Simulation summary

formula, space group, case, functional, remark, result, observed
silver(I) nitrite, Imm2, "uniaxial [100] strain of +2.4%, laterally clamped", rev-vdW-DF2, -, "hole mass (harmonic mean over directions) 1.712 m_e; energy relative to the unstrained cell 0.086 meV/atom; uniaxial stress, positive in tension 0.546 GPa", -
Au2O3, Fdd2, -, DFT (PBEsol), -, longest distance from O to its first shell of neighbours 2.063 Å, -
rutile MgF2, P42/mnm, -3.6% biaxial strain in the (001) plane, r2SCAN+D3(BJ), -, lowest optical phonon at the zone centre (negative if imaginary) 18.02 cm⁻¹; mean electronic relative permittivity 1.972; long-wavelength refractive index (mean over directions) 1.404; birefringence (extraordinary less ordinary index) 0.021, "unstrained MgF2 (P42/mnm): refractive index 1.37 (at 2300 nm), size of the birefringence 0.012 (single crystal, green light, optically positive); unstrained MgF2 (rutile, P42/mnm): electronic permittivity 1.91"
HfZrGe2O8, I-4, +1% uniaxial strain along [110], DFT (PBE), -, theoretical band gap 3.9 eV, -
Ba2Li2CS, P-6m2, -, r2SCAN meta-GGA, doubtful, hole mass (harmonic mean over directions) 3.006 m_e, -
SrCdF4, P4/mmm, -, PET-MAD-S 1.6 (machine-learned potential), -, shear modulus (Hill average) 25.78 GPa; Young's modulus (Hill average) 70.61 GPa; elastic constant C11 135.6 GPa; elastic constant C12 74.87 GPa; elastic constant C13 59.16 GPa; elastic constant C33 153.3 GPa, -
RbNaPb2Cl6, P4/mmm, at 3 gigapascals, DFT-LDA, -, volume 30 Å³ per atom, -
hcp Cd, P63/mmc, -, DFT-LDA, -, density of states within about 0.2 eV of the Fermi level 0.245 states/eV per atom; mean Fermi velocity 12.74 10⁵ m/s, -
Ca4P2O, I4/mmm, constrained to the Ca4As2O lattice, DFT (PBEsol), -, bulk modulus 54 GPa, -
P2OTe2, P4/nmm, -, MACE-MPA-0 (machine-learned potential), -, formation energy 0.1 eV per atom, -
YScSi2O7, C2, biaxially strained by +2% in the (001) plane, DFT (PBE), -, volume 13 Å³ per atom, -
CoCu, C2/m, -, DFT (PBEsol), -, magnetic moment 0.8 μB per atom, -